## bare (0001)-oriented ruthenium surface, surface Ru atom (bonded to 9 Ru, and to Cl of the adsorbate; level with the adsorbate-free surface's top heavy atom; one of 4 alike) beside intact adsorbed TaCl5, adsorbate coverage of 0.99 per nm²
PBEsol ΔSCF on r2SCAN+rVV10 geometries results
remark: its lab check passed, but had no case like this
Ru 3d5/2 core-level binding energy relative to EF (calibrated against one experimental peak): 279.69 eV
Ru 3d5/2 CLS relative to the substrate component: -0.30 eV

## bare RuAl(110), surface Ru atom (bonded to 6 Al and 4 Ru, and to Cl of the adsorbate; level with the adsorbate-free surface's top heavy atom; one of 2 alike) beside reacted SiMe2Cl2 (split into C2H6Si (on Ru) and 2 × Cl (on Al and Ru)), coverage 1.00 per nm²
r2SCAN ΔSCF on r2SCAN+rVV10 geometries results
remark: its lab check passed, but had no case like this; its calibration, in a metal, may not carry over; other products may be lower
Ru 3d5/2 core-level binding energy relative to EF (calibrated against one experimental peak): 278.58 eV